the (001) tetragonal Zr3Cu4Si6 surface (space group I4/mmm) (top layer 2 Cu, then Si) was studied in r2SCAN, where its WF equals 4.83 eV.
the (131) orthorhombic Y3Mg2Au3In surface (space group Amm2) (top layer a half-occupied layer of MgAu, then Y) was studied in r2SCAN, where its WF equals 3.63 eV.
Within r2SCAN, the (001) orthorhombic Sr3Tl5 surface (space group Cmcm) (top layer SrTl3, then Tl) is found to have a WF of 3.40 eV.
Within r2SCAN, the (211) Pu2C3-type lanthanum sesquicarbide surface (top layer La, then C, C, La and C) is found to have a WF of 1.71 eV.
Within r2SCAN, the (11-1) monoclinic DyNi2B2 surface (space group C2/c) (top layer Dy, then Ni) is found to have a WF of 2.76 eV.
Within r2SCAN, the (010) surface of IrIn3 (space group Pnma) (ending in In over IrIn) is found to have a WF of 4.00 eV.
Within r2SCAN, the (100) surface of Hf2Ta2C3 (space group C2/m) (ending in C over Hf) is found to have a WF of 5.82 eV.
Within r2SCAN, the (110) monoclinic Sr6FeIr2O12 surface (space group C2/m) (top layer a half-occupied layer of O, then Sr, O, IrO, O, Sr, O, Sr, O and IrO) is found to have a WF of 3.63 eV.
Within r2SCAN, the (001) orthorhombic BaAg surface (space group Pnma) (top layer Ag, then Ba) is found to have a WF of 2.30 eV.
Within r2SCAN, the (001) surface of Ba2IrCuAl4 (space group Amm2) (ending in Ba over 2 Al and Ir) is found to have a WF of 1.64 eV.
the (100) monoclinic Eu2Os3B5 surface (space group C2) (top layer Eu, then B) was studied in r2SCAN, where its WF equals 3.04 eV.
Within r2SCAN, the (10-11) surface of Er (space group P63/mmc) (ending in Er over Er) is found to have a WF of 3.20 eV. In the lab, Er (P63/mmc) shows a work function of 2.97 eV (polycrystal).
The (110) surface of Bi2FeSbO8 (space group Cmmm) (ending in half a plane of Bi over 2 O) was studied in r2SCAN, where its WF equals 4.82 eV.
The (001) surface of Y5Al2Sb (space group I4/mcm) (ending in 2 Y over YAl2) was studied in r2SCAN, where its WF equals 3.04 eV.
the (100) tetragonal Sr2CaAg2 surface (space group P4/mbm) (top layer Ca, then Ag) was studied in r2SCAN, where its WF equals 2.72 eV.
Within r2SCAN, the (110) cubic MgHfRhIr surface (space group F-43m) (top layer MgHfRhIr, then MgHfRhIr) is found to have a WF of 4.34 eV.
Within r2SCAN, the (114) tetragonal Mn3Co surface (space group I4/mmm) (top layer Mn3Co, then Mn3Co) is found to have a WF of 4.55 eV.
the (11-20) hexagonal Ti6Bi2As surface (space group P-62m) (top layer 2 Ti, then Bi2As) was studied in r2SCAN, where its WF equals 3.24 eV.
the (100) tetragonal Mn2Ga5 surface (space group P4/mbm) (top layer a half-occupied layer of Ga, then Ga and Mn) was studied in r2SCAN, where its WF equals 4.44 eV.
Within r2SCAN, the (011) orthorhombic BaNi2Al5 surface (space group Immm) (top layer Ba, then Al) is found to have a WF of 1.89 eV.
Within r2SCAN, the (111) cubic Co2FeSi surface (space group Fm-3m) (top layer Co, then Si) is found to have a WF of 3.93 eV.
Within r2SCAN, the (0001) surface of MnNb3Se6 (space group P6322) (ending in 3 Se over 3 Nb) is found to have a WF of 5.63 eV.
The (111) surface of Ni2MnGa (space group Fm-3m) (ending in half a plane of Mn over Ni) was studied in r2SCAN, where its WF equals 3.84 eV.
Within r2SCAN, the (001) orthorhombic CeZn3 surface (space group Pnma) (top layer Ce, then Zn) is found to have a WF of 2.91 eV.